We ran HSE06@PBE on MgSiO3 (R32) and found that its theoretical minimum direct band gap is 7.019 eV. As measured, MgSiO3 (enstatite, Pbca) has a band gap of 8.8 eV (300 K, normal-incidence specular reflectance).
We ran rev-vdW-DF2 on Al3B5N8 (Pmm2) (at 1.5 GPa) and found that its CBM effective mass is 0.75 m₀.
We ran revPBE on HfGeO4 (Cmmm) (uniaxial [010] strain of -0.75%) and found that its theoretical bandgap is 1.43 eV.
When SrYIr4C4 (F222) is calculated with rSCAN, the N(E) within ~0.2 eV of EF is 0.421 states/eV per atom.
When PbSnSSe (Amm2) (uniaxial [100] strain of -3%) is calculated with r2SCAN+rVV10, the CBM effective mass is 0.21 m₀.
When Mo3ReS8 (Imm2) is calculated with revTPSS, the theoretical bandgap is 0.00 eV.
We ran r²SCAN on InBSb2 (R3m) and found that its volume per atom is 26.3 Å3/atom.
We ran r²SCAN on Ni2Ag3Al3 (P4mm) and found that its N(E) within ~0.2 eV of EF is 0.356 states/eV per atom.
When CuMg4As3 (P-6m2) is calculated with GGA-PBEsol, the volume per atom is 21.0 Å3/atom.
We ran TPSS on WSi2C3 (P3m1) and found that its N(E) within ~0.2 eV of EF is 0.277 states/eV per atom.
We ran SevenNet-0 (machine-learned potential) on Cu2NiSn (Amm2) and found that its bulk modulus B is 138 GPa.
We ran GGA-PBE on O3-NaCoO2 (R-3m) (remark: doubtful) and found that its εs is 11.0.
When In2GaAsSb2 (Imm2) (uniaxial [010] strain of +2.25%) is calculated with PET-OMAD-S+D3(BJ) (machine-learned potential), the volume per atom is 29.4 Å3/atom.
We ran GGA-PBEsol on ErNbC2 (R-3m) and found that its net spin moment is 0.69 μ_B/atom.
When NbW2ReS8 (Pmm2) (uniaxial [001] strain of -0.8%) is calculated with rev-vdW-DF2, the hole conductivity effective mass (directional harmonic mean) is 0.770 m₀, the energy difference ΔE with respect to the unstrained lattice is 0.803 meV per atom and the tension-positive uniaxial stress is -1.724 GPa.
We ran GGA-PBEsol on MgZnHfSnO6 (R3) ([0001] axis strained by +2.4%, remaining dimensions unchanged) and found that its theoretical bandgap is 2.96 eV.
When Hg2SSe (R-3m) (at the lattice parameters of Pb2SSe) is calculated with DFT-LDA, the N(E) within ~0.2 eV of EF is 0.563 states/eV per atom, the avg. Fermi velocity vF is 5.010 10⁵ m/s, the stiffness matrix element C11 is 43.03 GPa, the stiffness matrix element C12 is 18.71 GPa, the stiffness matrix element C13 is 10.32 GPa and the stiffness matrix element C33 is 51.14 GPa.
We ran GGA-PBEsol on VSi (Cmmm) and found that its ρ is 5.202 g cm⁻³, its average nearest-neighbor distance is 2.463 Å, its unit cell dimension a is 3.235 Å, its b-axis lattice constant is 4.199 Å, its unit cell dimension c is 3.715 Å and its mean V-site bond distance (CN = 12) is 2.639 Å.
When Sn2Cd4Se3Te3 (Cm) is calculated with GGA-PBE, the ΔHf is -0.40 eV atom⁻¹.
We ran GGA-PBEsol on Zn2SSe (P3m1) (under biaxial strain of +1.5% in the (0001) plane) and found that its ε⊥ (normal to the (0001) plane) is -0.940 %.
We ran GGA-PBE on B1 CdTe (remark: doubtful) and found that its N(E) within ~0.4 eV of EF is 0.368 states/eV per atom.
When HfSi4C5 (I-4) is calculated with SevenNet-l3i5 (machine-learned potential) (remark: without LO-TO splitting), the ω_max(Γ) is 764 cm-1.
When SnSi7C8 (P3m1) is calculated with GGA-PBE, the volume per atom is 11.2 Å3/atom.
When C3Si2 (R3m) is calculated with HSEsol, the theoretical bandgap is 1.08 eV.